Computed values

Task: estimate the rev-vdW-DF2 result for the reaction MoH2Cp2* + O* → MoH2(cyclo[CCHCHCHCH])(Cp)* + OH* on Mo(110) (remark: this method missed its lab check; a lower minimum lies just before the saddle; the top lies below the separated reactants or products).
Answer: activation barrier from the separately adsorbed reactants -0.09 eV